| Crystal | Space group | Case | Functional | Remark | Result |
|---|---|---|---|---|---|
| Al₄P₂AsSb | Pmm2, orthorhombic | pressurized to 6 GPa | PBE | - | cell parameter a 3.956 Å; b-axis lattice constant 7.928 Å; cell parameter along the c axis 5.588 Å; ρ_calc 3.473 g cm⁻³; mean NN distance 2.393 Å; shortest Al–neighbor distance in the first coordination shell 2.362 Å |
| CuPt | P4/mmm, tetragonal | - | PBE | without LO-TO splitting | highest optical phonon frequency at Γ 218 cm⁻¹ |